Computed values

Task: estimate the DFT (LDA) result for the indium scandium zinc oxide InScZnO4 [R3m, No. 160] (under biaxial strain of +2% in the (0001) plane) (remark: doubtful).
Answer: reciprocal of the direction-averaged inverse hole effective mass 0.715 m₀ and total energy per atom referenced to zero strain 9.428 meV/atom